First-principles data

mBEEF predicts that ZnSe<sub>2</sub> (space group Fm-3m) has a N(E) within ~0.4 eV of E<sub>F</sub> of 0.574 states/eV per atom.

TM gives yttrium-site bismuth (Bi<sub>Y</sub>) (next to 2 As and 4 Se) in Y<sub>4</sub>AsSe<sub>3</sub> (space group I4/mmm) (1 out of 16) a N(E) within ~0.4 eV of E<sub>F</sub> of 0.409 states/eV per atom.

r²SCAN+rVV10 gives cobalt-site lithium (Li<sub>Co</sub>) in Co<sub>2</sub>AlSi<sub>2</sub> (space group P-3m1) (1 out of 12) a N(E) within ~0.4 eV of E<sub>F</sub> of 0.266 states/eV per atom.

r²SCAN gives arsenic-site silicon (Si<sub>As</sub>) (site 4 of 4) in In<sub>6</sub>AlP<sub>3</sub>As<sub>4</sub> (space group Cm) (1 out of 12) a N(E) within ~0.4 eV of E<sub>F</sub> of 0.410 states/eV per atom.

optB88-vdW predicts that antimony-site tin (Sn<sub>Sb</sub>) (site 3 of 3) in Mo<sub>2</sub>Sb<sub>3</sub> (space group C2/m) (1 out of 18) (remark: doubtful: the average over energy may be far from the value at the Fermi level itself, and can even change the other way) has a N(E) within ~0.4 eV of E<sub>F</sub> of 0.485 states/eV per atom.

HISS gives Ge substituting for Bi in Ba3BiO (space group Pm-3m) (1 in 8) (remark: doubtful) a N(E) within ~0.4 eV of E<sub>F</sub> of 0.517 states/eV per atom.

HSE06 predicts that Au substituting for Ir (site 3 of 5) in Ir5Co9 (space group P3m1) (20% Au) (remark: doubtful: the cell isn't fully relaxed) has a N(E) within ~0.4 eV of E<sub>F</sub> of 0.383 states/eV per atom, a spin polarization around the Fermi energy of -25.06 %, a net magnetic moment of the simulation cell (spin only) of 21.26 μB and a largest single-site spin moment (m<sub>max</sub>) of 2.376 μB.

r²SCAN-L predicts that platinum-site bismuth (Bi<sub>Pt</sub>) in ZrPtSe<sub>2</sub>Te<sub>2</sub> (space group P-3m1) (1 out of 4) has a N(E) within ~0.4 eV of E<sub>F</sub> of 0.344 states/eV per atom.

HSE06 predicts that carbon-site germanium (Ge<sub>C</sub>) in RuCo<sub>2</sub>AlC (space group P4/mmm) (25% Ge substitution) has a N(E) within ~0.4 eV of E<sub>F</sub> of 0.259 states/eV per atom, a spin polarization around the Fermi energy of 14.59 %, a net magnetic moment of the simulation cell (spin only) of 9.092 μB and a largest single-site spin moment (m<sub>max</sub>) of 1.593 μB.

LDA predicts that boron-site bromine (Br<sub>B</sub>) in alpha-MoB<sub>2</sub> (1 out of 16) has a N(E) within ~0.4 eV of E<sub>F</sub> of 0.405 states/eV per atom.

LDA+U predicts that a neutral Cr vacancy (next to 9 Cr and 5 V) in V3Cr5 (space group P4/mmm) (32-atom cell) has a N(E) within ~0.4 eV of E<sub>F</sub> of 0.852 states/eV per atom.

r²SCAN predicts that a neutral missing nickel atom (v<sub>Ni</sub>) (site 2 of 4) in TiNi<sub>9</sub>Sb<sub>2</sub> (space group P4/mmm) (48 atoms/cell) has a N(E) within ~0.4 eV of E<sub>F</sub> of 0.627 states/eV per atom.

SCAN gives germanium-site gallium (Ga<sub>Ge</sub>) (site 2 of 5) in Sn<sub>6</sub>Ge<sub>5</sub>Si (space group P3m1) (1 out of 15) a N(E) within ~0.4 eV of E<sub>F</sub> of 0.117 states/eV per atom.

r²SCAN gives Ag substituting for Ru in CaRuGa2 (space group R-3m) (1 in 8) a N(E) within ~0.4 eV of E<sub>F</sub> of 0.423 states/eV per atom.

HSE12s predicts that Zr<sub>8</sub>N<sub>2</sub>O (space group C2/m) has a N(E) within ~0.4 eV of E<sub>F</sub> of 0.454 states/eV per atom.

LDA predicts that Ti<sub>2</sub>Al (space group P-62m) has a N(E) within ~0.4 eV of E<sub>F</sub> of 0.894 states/eV per atom.